Computed values

At the r²SCAN level, cubic Ru4CuLiO8 (space group F-43m, #216) shows a formation energy of -1.1 eV per atom.
According to Boltzmann equation in PET-MAD, on a structure that the potential relaxed and DFT didn't, with Hf's mass set to 27, trigonal Al4HfC4 (space group P-3m1, #164) (temperature: 300, mass of: Hf, mass: 27.0) (remark: without scattering by electrons) has a mean lattice thermal conductivity at 300 K by the Boltzmann equation in a learned potential, with one element's mass changed of 36.57 W/(m K), a lattice thermal conductivity in its best direction at 300 K by the Boltzmann equation in a learned potential, with one element's mass changed of 41.01 W/(m K), a lattice thermal conductivity in its worst direction at 300 K by the Boltzmann equation in a learned potential, with one element's mass changed of 27.70 W/(m K), a ratio of the best direction's lattice thermal conductivity to the worst's at 300 K by the Boltzmann equation in a learned potential, with one element's mass changed of 1.48, a mean lattice thermal conductivity with one isotope of each element at 300 K by the Boltzmann equation in a learned potential, with one element's mass changed of 36.72 W/(m K) and a lattice thermal conductivity along a at 300 K by the Boltzmann equation in a learned potential, with one element's mass changed of 41.01 W/(m K).